Computed values

La3Pt8Y (Cm, monoclinic), Ba(La) defect (next to 4 La and 12 Pt), site fraction 1/9
functional: PBEsol
substitution energy: 0.9 eV